- O interstitial in an amorphous Al2O3 stack between TiN(001) electrodes with 5.2 nm⁻² excess O, 2.1 Å from the electrode's outer plane at interface 2, 8.6×10¹³ per cm²: LAK (remark: one site in one model; the defect moves or rebonds away from this site; includes another atom's leaving its site; includes a wider rearrangement of the stack; not checked against measurements) defect formation energy, E_F set by the metal electrode, μ from the total energy of the O2 molecule -1.91 eV
- pristine rutile TiO2(110), reaction Ti* + Hhfac(g) → Ti(hfac)* + H* (on O) at a top Ti atom (originally bonded to 5 O), 1.15 nm² cell: rev-vdW-DF2//r2SCAN+rVV10 (remark: not checked against measurements; sensitive to the slab's thickness) ΔE_uptake of the ligand -1.78 eV
- gas-phase reaction B(NMe2)(OH)2 → B(OH)2 + NMe2: PBE0-D3(BJ) (remark: not checked against measurements) BDE at 298 K 469.0 kJ mol⁻¹, ΔS(298 K, 1 bar) for the reaction 182 J/(mol K)
- Mo at the Σ11 (113)[1-10] symmetric tilt grain boundary in fcc Ir, substituting for Ir, 2.72 solute atoms per nm²: LAK + Landauer transport (remark: the same calculation in r2SCAN missed its lab check on pure metals' clean boundaries; the solute hardly binds there; the solute's site lies off the boundary plane; may not be converged) solute-induced increase in specific grain boundary resistance 0.125 fΩ m², specific resistance 0.423 fΩ m², mean probability of electron backscattering at the interface 45.9 %, ballistic Landauer conductance per unit area 1.085 ×10¹⁵ S/m²
- zinc-blende InP (F-43m), P on In's site next to Si on In's site, charge +1, Cs symmetry, local vibrational mode: the 3rd highest of 10 found about its light atoms: r2SCAN (remark: the defect has a further local mode, which wasn't calculated; further local modes may be missing) fractional contribution of the defect's silicon atom to the kinetic energy of the mode 0.56, fraction of the mode's kinetic energy on a P atom 2.34 Å from the defect's Si atom 0.19, fraction of the mode's kinetic energy on a P atom 2.33 Å from the defect's Si atom 0.18, fraction of the mode's kinetic energy on a P atom 2.21 Å from the defect's Si atom 0.02, tilt of the defect Si atom's oscillation direction away from ⟨110⟩ 1 deg
- reaction Ti(N(CH3)2)Cl* → Ti(N(CH3)2)* + Cl* on Al-terminated γ-TiAl(110): harmonic transition-state theory on r2SCAN+rVV10//rev-vdW-DF2 (remark: the same calculation in rev-vdW-DF2 missed its lab check on barriers; the energy of spin polarization is rev-vdW-DF2's; the slab's lower magnetic state isn't used) log10 of the rate constant of the forward reaction in s⁻¹ at 200 °C 0.6, log10 of the rate constant of the forward reaction in s⁻¹ at 300 °C 2.6, log10 of the rate constant of the forward reaction in s⁻¹ at 400 °C 4.0, log10 of the reverse rate constant in s⁻¹ at 300 °C, per site at unit coverages 12.4
- reactant-side complex (gas-phase oxidative addition, RuCl4 + NH3 → RuH(NH2)Cl4), singlet: ωB97M-V//ωB97X-D3(BJ) (remark: not checked against measurements; a ground state's spin is unsure) ΔH_298 with respect to the isolated reactants -111.4 kJ mol⁻¹
- pair of bare Pt(111) and, as its reference, amorphous SiO2 with 4.1 OH/nm², initial uptake of tricarbonyl(trimethylenemethane)ruthenium after the inhibitor acetylacetone (enol) (100 Pa; a full layer wherever it stays), precursor at 10 Pa: transition-state theory on rev-vdW-DF2//r2SCAN+rVV10 (no better than guessing on published processes) (remark: this method missed its lab check on sticking probabilities; first steps on ideal surfaces, not a film's selectivity; one patch of a glass that a learned potential made; the limits are for a further step that takes 1 s or no time; the reference surface relaxed to a lower form; the slab has a lower form; this approach missed its lab check on selectivity; uptake on Pt(111) may be too high) lower bound on log10(r_uptake on Pt(111) / r_uptake on SiO2) at 250 °C -10.6, lower bound on log10(r_uptake on Pt(111) / r_uptake on SiO2) at 350 °C -8.9, upper limit of log10 of the uptake rate on Pt(111) over that on SiO2 at 250 °C -8.2, upper limit of log10 of the uptake rate on Pt(111) over that on SiO2 at 350 °C -4.9
- Mg at the coincidence interface of Cu(111) with Ta-terminated trigonal Ta2N(0001), one solute atom per 0.72 nm², matched at 13:9 surface cells, rotated by 13.9°, Ta2N strained by -1.2% and -1.2%: r2SCAN (remark: not checked against measurements; an idealized interface, with no sites tried inside the Ta2N; the conductor would break within itself first) ΔE_seg (free surface) for a solute moving from a bulk Cu substitutional site onto the Ta2N fracture surface, negative if bound -0.46 eV
- amorphous SiO2 film surface with an areal OH density of 4.1/nm², MoCl5 adsorbed on a full inhibitor layer of butylphosphonic acid (bound by BuPO3H2 + OH* → PC4H10O3* + H2O; 3.4 per nm²), 1.45 nm² cell, gas at 10 Pa: transition-state theory on optB88-vdW//r2SCAN+rVV10 (remark: not checked against measurements; one patch of a glass that a learned potential made; the slab has a lower form; with estimated vibrations) log10 of the equilibrium site occupancy (fraction of sites) by the intact molecule at 400 °C, neglecting reactions -7.1
- single N-for-O substitution in amorphous-phase InGaZnO4, at an O site originally bonded to Ga at 1.86 Å, In at 2.17 Å, Zn at 2.18 Å, Zn at 2.19 Å, Fermi level at the conduction band minimum, against ½N2 and ½O2: HISS (remark: a learned potential made the glass; not checked against measurements, and a related check on crystals missed; one site in one model) E_form, charge state +1 5.42 eV, E_form, charge state -1 3.56 eV
- Zr adatom on the C49 ZrSi2(021) slab terminated by a layer of Si atoms, top atoms shifted to the lowest form found in the cut's own cell: PBEsol (remark: the same calculation in r2SCAN missed its lab check on pure metals' adatoms; a lower path may exist; uses lower magnetic states in which it wasn't relaxed) activation energy for migration across [100] 1.35 eV, effective diffusion barrier across [100], formation energy plus migration barrier, stoichiometric crystal at 300 °C 3.29 eV
- wurtzite AlN with Be on 12.5% of the cation sites and Ti on 12.5% of the cation sites, stress-free, one quasi-random Al36Be6Ti6N48 cell: PBEsol (remark: the same calculation in r2SCAN+rVV10 missed its lab check) ε∞ (E ⊥ c) 5.29, electronic contribution-only relative permittivity ε_∞,33, 3 ∥ c 5.72
- NbNiP (Pnma), r2SCAN structure, axes b < a < c: r2SCAN ⟨v_F⟩ 4.08 ×10⁵ m/s
- BHOC(CF3)(CHC(CF3)(O))(ads) on Ru(0001): rev-vdW-DF2 (remark: this method missed its lab check; some starts fell apart, so it may be short-lived) formation energy relative to BH3(g), H2O(g), CH4(g), HF(g) and H2(g) 5.34 eV
- H-containing amorphous SiOCN (11 at.% H, simulated as Si40O40N18C10H14), reaction Si-C + H2 → Si-H + H-C of one molecule with one Si-C bond, at one 1.99 Å bond picked for a low transition state, with the attacked Si bonded to 2 O, 1 N and 1 C, and the leaving C to 4 Si at angles of 101°, 109° and 119° to the bond: r2SCAN+rVV10 (remark: this method missed its lab check on reaction energies; the glass is a bond-switching model) Gibbs energy of reaction Δ_rG (25 °C, all partial pressures 1 bar) 0.47 eV, Gibbs energy of reaction Δ_rG (400 °C, all partial pressures 1 bar) 1.00 eV, Gibbs energy of reaction Δ_rG (900 °C, all partial pressures 1 bar) 1.71 eV